{"formula": "CoPt2Cu", "sg": "P4/mmm", "case": "(110) surface, 7.6 Å film", "xc": "HLE17", "work function Φ [eV]": 5.54}
{"formula": "Ca2MgRh2", "sg": "P4/mbm", "case": "(100) surface, 13.9 Å film", "xc": "LDA", "remark": "doubtful: it includes the strain energy of another functional's geometry", "surface energy [J m-2]": 1.25}
{"formula": "Al2Ga5Sb7", "sg": "I-4m2", "case": "Sn_Sb defect (site 4 of 4), Sn doping level: 7.14%", "xc": "HSE06", "computed largest eigenvalue gap in the neighborhood of the Fermi level [eV]": 0.798, "computed HOMO-LUMO gap [eV]": 0.000}
{"formula": "In5Ga3Se8", "sg": "Pm", "xc": "PET-OMat-S+D3(BJ) (machine-learned potential)", "polycrystalline shear modulus in the Voigt-Reuss-Hill approximation [GPa]": 15.64, "VRH-averaged elastic modulus E [GPa]": 39.76, "Hill-averaged Poisson ratio": 0.271}
{"formula": "Ag4InSc5", "sg": "P4/mmm", "case": "(110)-oriented surface, 7.2 Å thick film", "xc": "LDA", "DOS within ~0.2 eV of EF [states/eV per atom]": 1.188}
{"formula": "Ca6RhPt", "sg": "P-31c", "case": "neutral Pt vacancy, 32-atom cell, from the pure elements", "xc": "vdW-DF-cx", "remark": "doubtful: it includes the strain energy of another functional's geometry", "formation enthalpy [eV]": 1.87}
{"formula": "B2MoNi", "sg": "P21/m", "case": "(010)-oriented surface, 7.6 Å thick film", "xc": "PBEsol", "DOS within ~0.2 eV of EF [states/eV per atom]": 0.473}
{"formula": "IrLa3Pt2", "sg": "C2/m", "case": "(100)-oriented surface, 6.9 Å thick film", "xc": "r2SCAN", "surface energy [J m-2]": 1.04}
{"formula": "BaIrNiZn", "sg": "R3m", "case": "Ga_Zn defect, sublattice concentration 1/8", "xc": "HSE06", "DOS within ~0.4 eV of EF [states/eV per atom]": 0.415}
{"formula": "Co2FeSi", "sg": "Fm-3m", "case": "Sb substituting for Co, 1 in 16", "xc": "r2SCAN", "remark": "doubtful", "net magnetic moment of the simulation cell (spin only) [Bohr magnetons]": 46.98}
{"formula": "Lu2ScAlO6", "sg": "R3", "case": "Hf substituting for Sc, 1 in 4", "xc": "r2SCAN+rVV10", "substitutional energy [eV]": 1.71}
{"formula": "Au2PdSn4", "sg": "C2/m", "case": "(010)-oriented surface, 10.4 Å thick film", "xc": "PBEsol", "DOS within ~0.2 eV of EF [states/eV per atom]": 0.427}